When Dy2Se3 (space group Pnma) is calculated with r2SCAN, the volume is 24.4 Å³ per atom.
When Hf3IrNi2 (space group Cmmm, no. 65) is calculated with r2SCAN, the mean Bader basin volume (Hf) is 13.6 Å³, the mean Bader basin volume (Ni) is 17.3 Å³ and the mean Bader basin volume (Ir) is 22.8 Å³.
We ran r2SCAN on GaPt2Rh (space group P4/mmm, no. 123) and found that its computed band gap with spin-orbit coupling is 0.00 eV.
When AlPd6Ti5 (space group Immm, no. 71) is calculated with r2SCAN, the field gradient Vzz (Al) is 0.85 ×10²¹ V/m², the field gradient's asymmetry (Al) is 0.85, the quadrupole coupling size (Al) is 3.00 MHz and the highest NQR line (Al) is 0.814 MHz.
When AlSiTe3 (space group P-31m, no. 162) is calculated with HSE06, the computed band gap is 1.69 eV.
When BBiO9Se3 (space group P2_1/c, no. 14) is calculated with r2SCAN, the mean electron mass is 2.40 electron masses.
When Li6NbO6Tl (space group R-3m, no. 166) is calculated with r2SCAN, the computed band gap is 3.91 eV.
When Cu3IrZr4 (space group R-3m, no. 166) is calculated with r2SCAN, the electrons per atom (filled shells, Zr 4d) is 3.2, the band centre from the Fermi level (filled shells, Zr 4d) is -2.29 eV, the electrons per atom (filled shells, Ir 5d) is 7.9, the band centre from the Fermi level (filled shells, Ir 5d) is -3.53 eV, the electrons per atom (filled shells, Cu 3d) is 9.7 and the band centre from the Fermi level (filled shells, Cu 3d) is -3.30 eV.
When CrLaMgO6Sn (space group Pc, no. 7) is calculated with r2SCAN+U, the electron mass (along b) is 1.2 m_e, the electron mass (at 8° from c) is 1.6 m_e and the electron mass (at 8° from the normal to the bc plane) is 1.7 m_e.
We ran r2SCAN on P3Zn (space group Pmmn, no. 59) and found that its colour CIELAB (L*) is 63, its colour CIELAB (a*) is 13, its colour CIELAB (b*) is -2 and its colour CIELAB (C*) is 13.
We ran r2SCAN on BaNbO4Sr (space group I4mm, no. 107) and found that its mean Bader charge (Ba) is 1.51 e, its mean Bader charge (Sr) is 1.60 e, its mean Bader charge (Nb) is 2.46 e and its mean Bader charge (O) is -1.39 e.
When Cl7Nb3 (space group Cmce, no. 64) is calculated with r2SCAN, the gap slope with pressure is -18.4 meV/GPa, the computed gap slope with log volume is 0.34 eV, the computed least direct gap slope with log volume is 0.38 eV and the hydrostatic bulk modulus is 18.3 GPa.
When C6H12O4 (space group P2/c, no. 13) is calculated with r2SCAN+rVV10 shifted to the HSE06 gap, the refractive index at 589 nm (at 38° from c) is 1.53, the refractive index at 589 nm (along b) is 1.59 and the refractive index at 589 nm (at 34° from a) is 1.62.
We ran r2SCAN on GeRh5Zr2 (space group Pbam, no. 55) and found that its mean interband ε2 from 800 to 2500 nm is 25.
When La7MgNi2 (space group P4/mbm, no. 127) is calculated with r2SCAN, the mean Bader basin volume (La) is 31.8 Å³, the mean Bader basin volume (Mg) is 34.6 Å³ and the mean Bader basin volume (Ni) is 25.4 Å³.
We ran r2SCAN on AsSc3Se2 (space group C2/m, no. 12) and found that its unscreened plasma energy of free electrons is 4.13 eV, its least unscreened plasma energy over polarisations is 3.81 eV, its lowest plasmon is 18.41 eV, its sunlight absorbed by an opaque piece is 53 %, its daylight through a 10 nm film is 70 % and its width of hyperbolic range is 0.00 eV.
When HoFe6Sn6 (space group Immm) is calculated with r2SCAN, the nearest neighbours (Fe–Sn) is 2.69 Å and the nearest neighbours (Ho–Sn) is 3.00 Å.
When C13H8Cl4N2 (space group P-1, no. 2) is calculated with r2SCAN+rVV10, the electrons per atom (filled shells, Cl 3p) is 5.1 and the band centre from the valence band top (filled shells, Cl 3p) is -3.54 eV.
We ran r2SCAN+rVV10 on Fr2PtSe2 (space group Immm) and found that its hole mass (along b) is 0.72 m_e, its hole mass (along a) is 0.90 m_e and its hole mass (along c) is 1.2 m_e.
We ran r2SCAN on AmB6Ba2O12 (space group R-3, no. 148) and found that its mean electron mass is 0.55 electron masses.
We ran r2SCAN on Ca2Ge3Ir4Mg (space group P-4m2, no. 115) and found that its absorption of a small sphere in water (400 to 700 nm) is 17 μm²/μm³ and its absorption of a small sphere in water (700 to 1350 nm) is 5.0 μm²/μm³.
We ran r2SCAN+U on F6KPu2 (space group I4/mmm, no. 139) and found that its nearest neighbours (Pu–F) is 2.39 Å and its nearest neighbours (K–F) is 2.69 Å.
We ran r2SCAN on Pd3AuSn6 (space group R-3m) and found that its energy of formation is -0.33 eV per atom.
We ran r2SCAN on SrCd2ZnF8 (space group P-1) and found that its volume is 13.4 Å³ per atom.
When C2H7AgN6O (space group P2_1/c, no. 14) is calculated with r2SCAN+rVV10, the shear modulus is 11.3 GPa, the Young's modulus is 29.7 GPa, the Poisson ratio is 0.32, the density is 2.64 g/cm³, the hydrostatic bulk modulus is 21.4 GPa and the universal anisotropy index is 12.
When MgPt2 (space group I4_1/amd, no. 141) is calculated with r2SCAN, the elastic constant (C11) is 249 GPa, the elastic constant (C12) is 148 GPa, the elastic constant (C13) is 143 GPa, the elastic constant (C33) is 251 GPa, the elastic constant (C44) is 89.8 GPa and the elastic constant (C66) is 105 GPa.
When Mg3Zn2Al (space group Fd-3m) is calculated with r2SCAN, the states at the Fermi level is 0.28 per eV per atom.
We ran r2SCAN on InTa3 (space group P4/mmm, no. 123) and found that its bulk modulus is 170 GPa.
When C6H2PO2F5 (space group P2_1, no. 4) is calculated with r2SCAN+rVV10, the electrons per atom (filled shells, C 2p) is 2.4, the band centre from the valence band top (filled shells, C 2p) is -5.65 eV, the electrons per atom (filled shells, H 1s) is 0.7, the band centre from the valence band top (filled shells, H 1s) is -5.82 eV, the electrons per atom (filled shells, P 3p) is 1.8 and the band centre from the valence band top (filled shells, P 3p) is -5.79 eV.
We ran r2SCAN on Ca2GeRh (space group Amm2, no. 38) and found that its absorption of a small sphere in water (400 to 700 nm) is 23 μm²/μm³ and its absorption of a small sphere in water (700 to 1350 nm) is 5.0 μm²/μm³.
We ran r2SCAN on Ru3Sc2Y (space group P4/mmm, no. 123) and found that its colour CIELAB (L*) is 71, its colour CIELAB (a*) is -6, its colour CIELAB (b*) is 4 and its colour CIELAB (C*) is 7.
We ran r2SCAN on Ca2GaNi3Si4 (space group P-4m2, no. 115) and found that its field gradient Vzz (Ca) is 1.66 ×10²¹ V/m², its field gradient's asymmetry (Ca) is 0.43, its quadrupole coupling size (Ca) is 1.64 MHz, its highest NQR line (Ca) is 0.344 MHz, its field gradient Vzz (Ga) is -3.08 ×10²¹ V/m² and its field gradient's asymmetry (Ga) is 0.00.